Calculated properties

| Compound | Theory | Remark | Segregation energy referenced to the identical defect in bulk MoSi2 (negative values favor segregation) [eV] |
|---|---|---|---|
| diffusion of the interstitial B along the (211) twin boundary in C11b MoSi2 | r2SCAN | not checked against measurements; some host atoms leave their sites in the lowest form | -1.20 |